Calculated properties

With DFT-r2SCAN, we obtain for LuMo6Se8 (space group R-3) a ħω_p of 1.27 eV, a square root of the mean-square Fermi velocity of 1.58 ×10⁵ m/s, a figure of merit ρ0λ of 51.3 ×10⁻¹⁶ Ω m², a smallest intraband plasma frequency of 0.87 eV, a max. plasma freq. of 1.82 eV and a ρλ product along the best axis of 25.2 ×10⁻¹⁶ Ω m².

With DFT-r2SCAN, we obtain for MgHf2Zr2 (space group C2/c) a ħω_p of 2.23 eV, a square root of the mean-square Fermi velocity of 2.08 ×10⁵ m/s, a figure of merit ρ0λ of 22.3 ×10⁻¹⁶ Ω m², a smallest intraband plasma frequency of 2.12 eV, a max. plasma freq. of 2.39 eV and a ρλ product along the best axis of 20.3 ×10⁻¹⁶ Ω m².

With DFT-r2SCAN, we obtain for Ca3Zn4Ga2 (space group C2/m) a ħω_p of 3.90 eV, a square root of the mean-square Fermi velocity of 5.28 ×10⁵ m/s, a figure of merit ρ0λ of 18.6 ×10⁻¹⁶ Ω m², a smallest intraband plasma frequency of 3.15 eV, a max. plasma freq. of 4.60 eV and a ρλ product along the best axis of 14.9 ×10⁻¹⁶ Ω m².

Calculations on Mn6Ge5 (space group C2/m) with DFT-r2SCAN yield a ħω_p of 2.23 eV, a square root of the mean-square Fermi velocity of 2.50 ×10⁵ m/s, a figure of merit ρ0λ of 26.8 ×10⁻¹⁶ Ω m², a smallest intraband plasma frequency of 1.84 eV, a max. plasma freq. of 2.44 eV and a ρλ product along the best axis of 22.8 ×10⁻¹⁶ Ω m².

Calculations on Pt2InGa (space group Pmmn) with DFT-r2SCAN yield a ħω_p of 6.18 eV, a square root of the mean-square Fermi velocity of 10.2 ×10⁵ m/s, a figure of merit ρ0λ of 14.1 ×10⁻¹⁶ Ω m², a smallest intraband plasma frequency of 4.72 eV, a max. plasma freq. of 7.17 eV and a ρλ product along the best axis of 10.3 ×10⁻¹⁶ Ω m².

With DFT-r2SCAN, we obtain for Ce2TcNi3Si4 (space group P-4m2) a ħω_p of 2.63 eV, a square root of the mean-square Fermi velocity of 3.09 ×10⁵ m/s, a figure of merit ρ0λ of 25.2 ×10⁻¹⁶ Ω m², a smallest intraband plasma frequency of 1.66 eV, a max. plasma freq. of 3.00 eV and a ρλ product along the best axis of 20.1 ×10⁻¹⁶ Ω m².

Calculations on Cu2ZnNiTe4 (space group I-42m) with r2SCAN+rVV10 yield a ħω_p of 2.92 eV, a square root of the mean-square Fermi velocity of 3.53 ×10⁵ m/s, a figure of merit ρ0λ of 23.0 ×10⁻¹⁶ Ω m², a smallest intraband plasma frequency of 2.77 eV, a max. plasma freq. of 3.21 eV and a ρλ product along the best axis of 19.9 ×10⁻¹⁶ Ω m².

Calculations on Y4GeTeS2 (space group P2/m) with DFT-r2SCAN yield a ħω_p of 3.53 eV, a square root of the mean-square Fermi velocity of 6.15 ×10⁵ m/s, a figure of merit ρ0λ of 25.8 ×10⁻¹⁶ Ω m², a smallest intraband plasma frequency of 2.94 eV, a max. plasma freq. of 4.11 eV and a ρλ product along the best axis of 20.0 ×10⁻¹⁶ Ω m².

With DFT-r2SCAN, we obtain for Ag3Zn7Ga2 (space group P2/m) a ħω_p of 6.45 eV, a square root of the mean-square Fermi velocity of 10.2 ×10⁵ m/s, a figure of merit ρ0λ of 12.9 ×10⁻¹⁶ Ω m², a smallest intraband plasma frequency of 6.15 eV, a max. plasma freq. of 6.96 eV and a ρλ product along the best axis of 10.9 ×10⁻¹⁶ Ω m².

With DFT-r2SCAN, we obtain for Zr2TiNi3PdAs4 (space group Pm) a ħω_p of 1.06 eV, a square root of the mean-square Fermi velocity of 1.93 ×10⁵ m/s, a figure of merit ρ0λ of 92.4 ×10⁻¹⁶ Ω m², a smallest intraband plasma frequency of 0.85 eV, a max. plasma freq. of 1.22 eV and a ρλ product along the best axis of 74.9 ×10⁻¹⁶ Ω m².

Calculations on Pt6CuGa (space group Fm-3m) with DFT-r2SCAN yield a ħω_p of 4.69 eV, a square root of the mean-square Fermi velocity of 3.45 ×10⁵ m/s and a figure of merit ρ0λ of 8.45 ×10⁻¹⁶ Ω m².

With DFT-r2SCAN, we obtain for La2Ir3PtSb4 (space group P-4m2) a ħω_p of 3.76 eV, a square root of the mean-square Fermi velocity of 4.54 ×10⁵ m/s, a figure of merit ρ0λ of 16.6 ×10⁻¹⁶ Ω m², a smallest intraband plasma frequency of 2.53 eV, a max. plasma freq. of 4.25 eV and a ρλ product along the best axis of 13.4 ×10⁻¹⁶ Ω m².